formula & symmetry & theory & result \\
\hline
CaPtSi2 & Cmcm & r2SCAN meta-GGA & first-neighbor distance r(Pt–Si) 2.40 Å; first-neighbor distance r(Ca–Si) 3.15 Å \\
MnFe$_2$Ir & P4/mmm & r2SCAN meta-GGA & log-log slope of magnetic moment versus volume 0.80; inverse volume compressibility 182 GPa \\
Mg3Ag3Al2 & Immm & r2SCAN meta-GGA & reflectivity at 450 nm 78 %; reflectivity at 550 nm 81 %; reflectivity at 633 nm 81 %; reflectivity at 650 nm 82 % \\
Cs$_2$Rb$_2$CdAs$_2$ & R$\bar{3}$m & HSE06 hybrid DFT & computed E$_g$ 1.14 eV \\
Na$_2$CeNpTe$_4$ & P2/m & r2SCAN+rVV10 & first-neighbor distance r(Np–Te) 3.17 Å; first-neighbor distance r(Ce–Te) 3.19 Å; first-neighbor distance r(Na–Te) 3.23 Å \\
ZrVO4 & C2/m & r2SCAN+U & Pugh ratio (K/G) 2.96; longitudinal acoustic velocity 6.94 km s⁻¹; transverse elastic wave velocity v$_t$ 3.35 km s⁻¹; average sound velocity 3.76 km s⁻¹; T$_{Debye}$ 475 K; theoretical minimum κ$_L$ 1.4 W/m·K \\
Rb5OBr & C2/c & r2SCAN+rVV10 & ⟨V$_{Bader}$⟩(Rb) 50.4 Å3; ⟨V$_{Bader}$⟩(O) 23.2 Å3; ⟨V$_{Bader}$⟩(Br) 56.6 Å3 \\
NH$_4$Al(CO$_3$)(OH)$_2$ & Pnma & r2SCAN+rVV10 & B$_0$ 50 GPa \\